Crystal & Symmetry & System & Method & Remark & Result \\
\hline
reaction Ti(NH2)CpCl3* → Ti(NH2)CpCl2* + Cl* on N/Ti-terminated TiN(100) & - & - & harmonic transition-state theory on r²SCAN+rVV10//rev-vdW-DF2 & the same calculation in rev-vdW-DF2 missed its lab check on barriers & log10 of the forward rate constant in s⁻¹ (200 °C) 5.4; log10 of the forward rate constant in s⁻¹ (300 °C) 6.8; log10 of the forward rate constant in s⁻¹ (400 °C) 7.8; log10 of the backward rate constant in s⁻¹ (300 °C, per site at unit coverages) 7.5 \\
reaction Ru(dmbd)(CO)3* → Ru(CH3C(CH)C(CH2)CH3)(CO)3* + H* on Ru/Si-terminated CsCl-type RuSi(110) & - & dmbd: 2,3-dimethylbutadiene & harmonic transition-state theory on RPBE//rev-vdW-DF2 & the barrier may be too low, as DFT didn't follow the whole path & log10 of the backward rate constant in s⁻¹ (300 °C, per site at unit coverages) 3.6; log10 of the reaction probability per collision from the gas (300 °C) -20.4 \\
α-cristobalite SiO2(101) with 4.9 single silanols per nm² & - & band of the skeletal bend at N bonded to two C and Hf (mixed with the skeletal bend at Hf bonded to three N and two O; the lower in wavenumber of 2 such; 2 modes per cell) at the reacting site after the step O-H* + Hf(NEtMe)4 → O-Hf(NEtMe)3* + HNEtMe, 1.6 nm² cell & r²SCAN+rVV10 & not checked against measurements; the product may have lower forms; less sure, as it couples to atoms that were held & infrared intensity (per cell, field normal to the surface) 11 km/mol \\
amorphous InGaZnO$_4$ quenched at 270 K/ps & - & O atom (neighbours Ga at 1.91 Å (which has 4 O), Zn at 1.97 Å (4 O), Zn at 2.05 Å (5 O), In at 2.63 Å (6 O); 1.75 Å from the defect) at an O vacancy (charge +2; the missing O was bonded to 1 In, 1 Ga and 1 Zn; nearest metals Ga at 1.7 Å, Zn at 2.4 Å, In at 2.9 Å, Zn at 3.1 Å and In at 3.6 Å) & r²SCAN & such values missed their lab check; a learned potential made the glass; the structure isn't a minimum in HSE06 & quadrupole coupling C_Q of ¹⁷O -5.04 MHz; field-gradient asymmetry η 0.65 \\
GeCl$_4$/CoSi$_2$(111) adsorption system, bare substrate with Si-Co-Si trilayer termination & - & molecular adsorbate, areal density 0.91 nm⁻² & r²SCAN+rVV10 & not checked against measurements; at best metastable, as a reacted form is lower in r2SCAN+rVV10 & adsorption energy (negative if bound) -0.43 eV \\
Mo(NtBu)2(NMe2)2 adsorbed on Mo(110), with half a layer of O in threefold hollows (2×1) & - & coverage 0.55 per nm², intact & rev-vdW-DF2 & not checked against measurements & adsorption energy (negative if bound) -2.05 eV \\
the gas-phase dissociative ionization e⁻ + MoCl3 → MoCl2 + Cl⁺ + 2 e⁻ & - & - & ωB97M-V//ωB97X-D3(BJ) & not checked against measurements & thermochemical threshold energy at 0 K 16.92 eV \\
OH neutral loss (Co(OH)$_2$⁻ → Co(OH)⁻, gas phase) & - & - & ωB97M-V//ωB97X-D3(BJ) & not checked against measurements & dissociation energy at 0 K 4.45 eV \\
a free-standing (111) film of 5 cation layers cut from polar orthorhombic (Pca21) ZrO2 & - & polar axis c, with 3 HCl taken up on each face per 46 Å² cell & r²SCAN+rVV10 & not checked against measurements; it may have no barrier to the lower form; only metastable & mean cation Bader charge in cation layer 1 (counted from the polarization's positive face) 2.64 e; mean cation Bader charge in cation layer 2 (counted from the polarization's positive face) 2.68 e; mean cation Bader charge in cation layer 3 (counted from the polarization's positive face) 2.68 e; mean cation Bader charge in cation layer 4 (counted from the polarization's positive face) 2.68 e; mean cation Bader charge in cation layer 5 (counted from the polarization's positive face) 2.65 e \\
an isolated pair of neutral As and I atoms & - & lowest electronic state found, classical scattering by the repulsive part of the potential, by centre-of-mass energy & scalar-relativistic LDA & not checked against measurements & momentum-transfer cross section (at 100 eV) 4.98 Å²; momentum-transfer cross section (at 300 eV) 3.10 Å²; momentum-transfer cross section (at 1000 eV) 1.72 Å²; momentum-transfer cross section (at 3000 eV) 0.900 Å² \\
gas-phase reaction MoOCl4 + B(OH)(OSiH3)2 → Mo(OB(OSiH3)2)(OH)Cl4 & - & second reactant: a molecular model of boron's hydroxyl; surface modeled: silica & PW6B95-D3(BJ)//ωB97X-D3(BJ) & not checked against measurements & reaction enthalpy at 298 K 55.8 kJ/mol \\
gas-phase dissociative electron attachment e⁻ + 1-C4H8 → CH3CH2CHCH⁻ + H & - & parent molecule: 1-butene & CCSD(T)//ωB97X-D3(BJ) & not checked against measurements & thermochemical threshold energy at 0 K 3.95 eV \\
4H-SiC & - & zirconium at the carbon position ($\mathrm{Zr_{C}}$), 4H, C(k) site, q = +1, 1 unpaired e⁻, off-center Zr & HSE & from a small supercell, whose images affect the defect strongly & on-site force constant of Zr (softest direction) 17.9 eV/Å²; on-site force constant of Zr (intermediate direction) 21.7 eV/Å²; on-site force constant of Zr (stiffest direction) 39.6 eV/Å² \\
monoclinic HfO$_2$ & - & Hf vacancy, -4 charge state, excluding phonon scattering by free carriers, isotropic average & PBEsol (partly with r²SCAN force constants) + T-matrix and Boltzmann transport & the same calculation in r2SCAN missed its lab check on dopants that give free carriers; the defect's scattering is probably a little low; the change in the bonds probably reaches beyond the atoms calculated; the host's anharmonic force constants fit less well than usual; a lower structure may have been missed; this charge state may not be the stable one & threshold defect concentration (lowering the lattice thermal conductivity at 300 K by 10%) 1.4e+19 cm⁻³; threshold defect concentration (lowering the lattice thermal conductivity at 300 K by 50%) 2e+20 cm⁻³ \\
molybdenum boride Mo$_3$B$_2$ & P4/mbm & at the r2SCAN equilibrium geometry & HSE & - & mean Fermi velocity 7.01 ×10⁵ m/s \\
gas-phase reaction HfCl4 + SiH3NHSiH3 → Hf(N(SiH3)2)Cl3 + HCl & - & second reactant: a molecular model of an imide bridge; surface modeled: silicon nitride & ωB97X-D3(BJ) & - & reaction entropy at 298 K and 1 bar -27.1 J/(mol K); zero-point contribution to the reaction enthalpy -9.1 kJ/mol \\